Simulation summary

BeO, Cu migration by the interstitial mechanism, wurtzite, charge 0, unpaired electrons: 1
functional: hybrid DFT (HSE06)
remark: this method missed its lab check
(0 0 1) in-plane migration barrier: 0.76 eV

monoclinic hafnia (P2_1/c, #14), migration of the indium interstitial, q=+1
functional: hybrid DFT (HSE06)
energy barrier for migration within the (1 0 0) plane: 2.13 eV

zincblende zinc sulphide (F-43m, #216), vacancy-mediated sodium diffusion on the zinc sublattice, q=-3
functional: hybrid DFT (HSE06)
remark: The guest and the vacancy have formal charges of one sign, so they may repel, and be kept together only by the definition; In r2SCAN a form with the empty site further from the guest, or the host further rearranged, lies up to 0.3 eV below the lowest compact form; The r2SCAN search in 216 sites also met a path whose top is at only about 0.9 eV
ΔE_m for 3D migration: 1.31 eV
peak energy of the highest guest-atom jump: 0.21 eV

zincblende boron nitride, migration of the zirconium interstitial, q=+2
functional: RPA+ on HSE06's orbitals
remark: this method missed its lab check
ΔE_m for three-dimensional migration: 3.58 eV

θ-aluminum oxide (C2/m, #12), migration of the cobalt interstitial, q=0, unpaired electrons: 1
functional: DFT (r2SCAN)
[0 1 0] migration barrier: 0.10 eV
upper-bound migration energy E_m parallel to the (2 0 -1) plane: 1.92 eV
E_m (3D, upper bound): 2.48 eV

SiC, Bi migration by the vacancy mechanism, 4H, on Si's site, paired with a vacancy of Si, charge +1, unpaired electrons: 2
functional: DFT (r2SCAN)
remark: this method missed its lab check
(0 0 1) in-plane migration barrier: 6.50 eV

bixbyite indium(III) oxide (Ia-3, #206), vacancy-mediated gallium diffusion on the indium sublattice, q=-3
functional: hybrid DFT (HSE06)
ΔE_m for 3D migration: 1.85 eV
peak energy of the highest guest-atom jump: 1.49 eV

rutile germania, migration of the sodium interstitial, q=+1
functional: RPA+ on r2SCAN's orbitals
remark: this method missed its lab check
[0 0 1] migration barrier: 0.22 eV

SnO2, Li migration by the interstitial mechanism, rutile, charge +1
functional: RPA+ on r2SCAN's orbitals
remark: this method missed its lab check
[0 0 1] migration barrier: 0.13 eV

zincblende gallium(III) arsenide (F-43m, #216), vacancy-mediated tellurium diffusion on the arsenic sublattice, q=-2
functional: hybrid DFT (HSE06)
ΔE_m for 3D migration: 3.16 eV
peak energy of the highest guest-atom jump: 3.02 eV

wurtzite aluminum nitride, migration of the carbon interstitial, q=-2
functional: DFT (r2SCAN)
remark: In r2SCAN a form with the displaced host atom further from the guest, or the host further rearranged, lies up to 0.1 eV below the lowest compact form; this method missed its lab check
ΔE_m for three-dimensional migration: 1.75 eV

MgSb2F12 (magnesium hexafluoroantimonate) (P-1, #2), magnesium diffusion via vacancies, ion charge: 2, path: the easiest
functional: HSE06 on a learned potential's paths
migration energy barrier: 1.77 eV

orthorhombic disilicon dinitride oxide (Cmc2_1, #36), migration of the helium interstitial, q=0
functional: DFT (r2SCAN)
[0 0 1] migration barrier: 0.23 eV
upper-bound migration energy E_m parallel to the (1 0 0) plane: 2.15 eV

monoclinic zirconium dioxide, vacancy-mediated nitrogen diffusion on the oxygen sublattice, q=+1
functional: CCSD(T) embedded in RPA+
remark: this method missed its lab check
(1 0 0) in-plane migration barrier: 2.24 eV

orthorhombic yttrium trifluoride, migration of the hydrogen interstitial, q=-1
functional: DFT (r2SCAN)
remark: this method missed its lab check
ΔE_m for three-dimensional migration: 0.44 eV

rutile titania (P4_2/mnm, #136), vacancy-mediated nitrogen diffusion on the oxygen sublattice, q=+1
functional: DFT (r2SCAN)
remark: The test that the top is a first-order saddle didn't settle
ΔE_m for 3D migration: 1.37 eV
peak energy of the highest guest-atom jump: 1.30 eV